DFT results

We ran DFT-PBEsol on the tungsten cobalt silicide WCo₂Si [Fm-3m] and found that its density of states within about 0.2 eV of the Fermi energy is 1.409 states/eV per atom, its average Fermi velocity is 2.011 10⁵ m/s, its DOS spin polarization near EF is -47.31 % and its maximum local spin moment is 0.394 Bohr magnetons.
When the titanium niobium nitride TiNbN₂ [P-6m2] is calculated with DFT-r2SCAN, the density of states within about 0.2 eV of the Fermi energy is 0.454 states/eV per atom and the average Fermi velocity is 3.711 10⁵ m/s.
We ran DFT (LDA) on CuIn [P4/mmm] (started as Cmmm) and found that its density of states within about 0.2 eV of the Fermi energy is 0.356 states/eV per atom.
When NiSi [Pmmn] is calculated with SCAN, the density of states within about 0.2 eV of the Fermi energy is 0.266 states/eV per atom and the average Fermi velocity is 6.062 10⁵ m/s.
When Fe₄CdB₄Pb [Cmmm] (at 16 GPa) is calculated with DFT-r2SCAN, the density of states within about 0.2 eV of the Fermi energy is 0.373 states/eV per atom, the DOS spin polarization near EF is -3.42 % and the maximum local spin moment is 1.479 Bohr magnetons.
When the niobium molybdenum nitride NbMoN₂ [P-3m1] is calculated with DFT-r2SCAN, the density of states within about 0.2 eV of the Fermi energy is 0.392 states/eV per atom and the average Fermi velocity is 6.035 10⁵ m/s.
We ran DFT-PBE on the Sc-Ta-Al compound Sc₂Ta₂Al₃ [P6/mmm] (-0.5% biaxial strain in the (0001) plane) and found that its density of states within about 0.2 eV of the Fermi energy is 0.574 states/eV per atom.
When Pb2HfNbO6 [P4/mmm] (at 5 GPa) is calculated with DFT-PBE, the density of states within about 0.2 eV of the Fermi energy is 0.373 states/eV per atom.
When ordered Ta₀.₅Nb₀.₅C [P-6m2] is calculated with DFT-PBE, the density of states within about 0.2 eV of the Fermi energy is 0.450 states/eV per atom and the average Fermi velocity is 5.918 10⁵ m/s.
When NbWGe₂Si₂ [Cm] (-2% biaxial strain in the (001) plane) is calculated with PBE+SOC, the density of states within about 0.2 eV of the Fermi energy is 0.281 states/eV per atom.
We ran DFT-PBE on MoNb4C2N3 [R-3m] (at 5 GPa) (remark: doubtful: the k-mesh, or the interpolation on it, may be too coarse) and found that its density of states within about 0.2 eV of the Fermi energy is 0.495 states/eV per atom.
When the Mn-Sn-Bi compound Mn₆SnBi [P-6m2] (-3% biaxial strain in the (11-20) plane) is calculated with DFT-r2SCAN (remark: doubtful), the density of states within about 0.2 eV of the Fermi energy is 0.807 states/eV per atom and the DOS spin polarization near EF is -3.49 %.
We ran WC on the Rh-Ni compound Rh₂Ni [P-3m1] and found that its density of states within about 0.2 eV of the Fermi energy is 1.620 states/eV per atom, its average Fermi velocity is 3.430 10⁵ m/s, its DOS spin polarization near EF is -11.59 % and its maximum local spin moment is 0.359 Bohr magnetons.
We ran DFT-r2SCAN on MoV4N5 [R-3m] (at 8 GPa) and found that its density of states within about 0.2 eV of the Fermi energy is 0.788 states/eV per atom.
When the Mg-Y-In compound Mg₃Y₂In₃ [P-6m2] is calculated with DFT (LDA), the density of states within about 0.2 eV of the Fermi energy is 0.660 states/eV per atom.
When HgSiBi₂ [P3m1] (at 6 GPa) is calculated with DFT-r2SCAN, the density of states within about 0.2 eV of the Fermi energy is 0.439 states/eV per atom and the average Fermi velocity is 5.359 10⁵ m/s.
We ran DFT-r2SCAN on ordered Mg₀.₅Zn₀.₅Se [P4/mmm] (remark: doubtful) and found that its density of states within about 0.2 eV of the Fermi energy is 0.071 states/eV per atom.
When the titanium palladium silicide TiPdSi₂ [Pmn2₁] is calculated with DFT-PBE, the density of states within about 0.2 eV of the Fermi energy is 0.434 states/eV per atom.
We ran PW91 on an isolated sheet of VSe₂ (vanadium diselenide) and found that its density of states within about 0.2 eV of the Fermi energy is 0.496 states/eV per atom, its DOS spin polarization near EF is -10.41 % and its maximum local spin moment is 0.670 Bohr magnetons.
We ran DFT-PBEsol on Sr₂CuO₃ (distrontium cuprate) [Immm] (+1.5% biaxial strain in the (001) plane) and found that its density of states within about 0.2 eV of the Fermi energy is 0.115 states/eV per atom, its strain energy per atom is 3.383 meV per atom and its mean in-plane stress (negative in compression) is 2.660 GPa.
When fluorite-type cobalt disilicide (+1.2% uniaxial strain along [111]) is calculated with DFT-PBEsol, the density of states within about 0.2 eV of the Fermi energy is 0.339 states/eV per atom, the average Fermi velocity is 7.542 10⁵ m/s, the strain energy per atom is 1.465 meV per atom and the axial stress under uniaxial loading (tensile positive) is 3.046 GPa.
When In₂B₂N₃P [P-6m2] is calculated with DFT-PBE (remark: doubtful), the density of states within about 0.2 eV of the Fermi energy is 0.372 states/eV per atom.
We ran DFT (LDA) on the Th-Ir-Cd compound ThIrCd [P-62m] and found that its density of states within about 0.2 eV of the Fermi energy is 0.757 states/eV per atom.
When the vanadium platinum silicide VPtSi [F-43m] (on the lattice of TaPtSi) is calculated with DFT-PBEsol, the density of states within about 0.2 eV of the Fermi energy is 0.930 states/eV per atom, the average Fermi velocity is 1.332 10⁵ m/s, the DOS spin polarization near EF is 99.74 % and the maximum local spin moment is 1.030 Bohr magnetons.